With GGA-PBEsol, we obtain for HfZrNiS4 (Cm) (+2% biaxial strain in the (001) plane) a minimum optical phonon frequency ω_min at the Γ point (imaginary modes negative) of 98.60 cm-1.
Calculations on L12 HfPt3 (Pm-3m) (-2.25% biaxial strain in the (001) plane) with SG4 yield a minimum optical phonon frequency ω_min at the Γ point (imaginary modes negative) of 112.7 cm-1.
With rVV10, we obtain for K2ThBr6 (P-31m) (-1% uniaxial strain along [11-20]) a minimum optical phonon frequency ω_min at the Γ point (imaginary modes negative) of -25.44 cm-1.
Calculations on HfTaZrSi6 (P2) with GGA-PBEsol yield a minimum optical phonon frequency ω_min at the Γ point (imaginary modes negative) of 96.12 cm-1, a λep of 0.275 and an electron mean free path (EMFP) at 300 K of 13.82 nm.
With CHGNet 0.3.0 (machine-learned potential), we obtain for Sn5GeSi3C3 (Cm) (-1% biaxial strain in the (010) plane) a minimum optical phonon frequency ω_min at the Γ point (imaginary modes negative) of 41.78 cm-1.
With MACE-MPA-0 (machine-learned potential), we obtain for Hf2Ti2C (P-3m1) (on the lattice of Hf2Ti2O) a minimum optical phonon frequency ω_min at the Γ point (imaginary modes negative) of 66.49 cm-1.
With HSE12s+SOC, we obtain for LiNi2Si (Fm-3m) a minimum optical phonon frequency ω_min at the Γ point (imaginary modes negative) of 192.4 cm-1.
With r²SCAN, we obtain for MgLaNO (Pmc21) a minimum optical phonon frequency ω_min at the Γ point (imaginary modes negative) of 87.98 cm-1, a relative permittivity εr (electronic contribution, averaged over directions) of 5.141 and a long-wavelength refractive index n∞ averaged over polarisation directions of 2.267.
With rev-vdW-DF2, we obtain for CaI2 (R-3m) a minimum optical phonon frequency ω_min at the Γ point (imaginary modes negative) of 69.81 cm-1.
Calculations on Rb2InGaH4 (Amm2) with PET-OMAD-S+D3(BJ) (machine-learned potential) yield a minimum optical phonon frequency ω_min at the Γ point (imaginary modes negative) of 67.24 cm-1.
With r²SCAN+D3(BJ), we obtain for KScSe2 (P-3m1) a minimum optical phonon frequency ω_min at the Γ point (imaginary modes negative) of 99.29 cm-1, a relative permittivity εr (electronic contribution, averaged over directions) of 5.774, a long-wavelength refractive index n∞ averaged over polarisation directions of 2.403 and a birefringence (ne − no) of -0.434.
Calculations on Li3InAl2S6 (I-4) with PET-MAD-S 1.6 (machine-learned potential) yield a minimum optical phonon frequency ω_min at the Γ point (imaginary modes negative) of 61.81 cm-1.
Calculations on MoW3 (Immm) (+1% biaxial strain in the (010) plane) with HSE06 yield a minimum optical phonon frequency ω_min at the Γ point (imaginary modes negative) of 123.0 cm-1.
Calculations on In3GaAlAs5 (R3m) with PET-OMAD-S (machine-learned potential) yield a minimum optical phonon frequency ω_min at the Γ point (imaginary modes negative) of 32.68 cm-1, an average lattice thermal conductivity at 300 K of 11.47 W/m-K, a lattice thermal conductivity perpendicular to the c axis at 300 K of 13.13 W/m-K and a direction-averaged lattice contribution to the thermal conductivity at 300 K with every element isotopically pure of 11.51 W/m-K.
Calculations on NaAgPo (P4/nmm) with PBEsol+D3(BJ)-ATM+SOC yield a minimum optical phonon frequency ω_min at the Γ point (imaginary modes negative) of 25.57 cm-1.
With GGA-PBEsol, we obtain for CsClF6 (R-3) (+1.6% biaxial strain in the (0001) plane, other dimensions held) a minimum optical phonon frequency ω_min at the Γ point (imaginary modes negative) of 31.27 cm-1, a relative permittivity εr (electronic contribution, averaged over directions) of 2.369, a long-wavelength refractive index n∞ averaged over polarisation directions of 1.539 and a birefringence (ne − no) of 0.027.
Calculations on Ti3Ru2Ga (P4/mmm) with MACE-MPA-0 (machine-learned potential) yield a minimum optical phonon frequency ω_min at the Γ point (imaginary modes negative) of 94.17 cm-1.
Calculations on BaMg2Cu2 (I4/mmm) (-1.5% uniaxial strain along [001]) with GGA-PBEsol yield a minimum optical phonon frequency ω_min at the Γ point (imaginary modes negative) of 94.76 cm-1.
With GGA-PBEsol, we obtain for Be2HgZnS4 (P3m1) a minimum optical phonon frequency ω_min at the Γ point (imaginary modes negative) of 30.95 cm-1.
With r²SCAN, we obtain for Ga2AsSb (P3m1) (at 4 GPa) a minimum optical phonon frequency ω_min at the Γ point (imaginary modes negative) of 36.16 cm-1.
Calculations on Ti4SiO (P2/m) with vdW-DF2 yield a minimum optical phonon frequency ω_min at the Γ point (imaginary modes negative) of -40.07 cm-1.
With PET-MAD-S 1.6 (machine-learned potential), we obtain for Ta3Al2 (P4/mbm) a minimum optical phonon frequency ω_min at the Γ point (imaginary modes negative) of 82.14 cm-1.
With r²SCAN, we obtain for Fe5Ga (C2/m) (+2.4% uniaxial strain along [010], other dimensions held) a minimum optical phonon frequency ω_min at the Γ point (imaginary modes negative) of 119.0 cm-1.
Calculations on Y2SiMoO8 (I-4) (+2.4% biaxial strain in the (001) plane, other dimensions held) with r²SCAN yield a minimum optical phonon frequency ω_min at the Γ point (imaginary modes negative) of 102.3 cm-1, a relative permittivity εr (electronic contribution, averaged over directions) of 4.257, a long-wavelength refractive index n∞ averaged over polarisation directions of 2.063 and a birefringence (ne − no) of -0.086.
Calculations on Sr2ScBiO6 (R-3) with r²SCAN yield a minimum optical phonon frequency ω_min at the Γ point (imaginary modes negative) of -33.99 cm-1, a relative permittivity εr (electronic contribution, averaged over directions) of 4.389, a long-wavelength refractive index n∞ averaged over polarisation directions of 2.095 and a birefringence (ne − no) of -0.023.
Calculations on KNS3 (R3m) with PET-MAD-S 1.6 (machine-learned potential) yield a minimum optical phonon frequency ω_min at the Γ point (imaginary modes negative) of 31.39 cm-1.
Calculations on CsRb2InBr3Cl (Pm) (+1.6% biaxial strain in the (001) plane, other dimensions held) with r²SCAN yield a minimum optical phonon frequency ω_min at the Γ point (imaginary modes negative) of -25.20 cm-1, a relative permittivity εr (electronic contribution, averaged over directions) of 2.784 and a long-wavelength refractive index n∞ averaged over polarisation directions of 1.669.
Calculations on YCo4Ga (F-43m) (-3% uniaxial strain along [001], other dimensions held) with GGA-PBEsol yield a minimum optical phonon frequency ω_min at the Γ point (imaginary modes negative) of 115.0 cm-1.
Calculations on PdCu2 (C2/m) (+2.4% uniaxial strain along [100]) with r²SCAN yield a minimum optical phonon frequency ω_min at the Γ point (imaginary modes negative) of 105.4 cm-1.
With r²SCAN, we obtain for chalcopyrite zinc tin arsenide a minimum optical phonon frequency ω_min at the Γ point (imaginary modes negative) of 65.91 cm-1.
Calculations on InAl3P2Sb2 (Cm) with GGA-PBEsol yield a minimum optical phonon frequency ω_min at the Γ point (imaginary modes negative) of 41.58 cm-1.
Calculations on BaScSiF (P4/nmm) with HISS yield a minimum optical phonon frequency ω_min at the Γ point (imaginary modes negative) of 62.21 cm-1.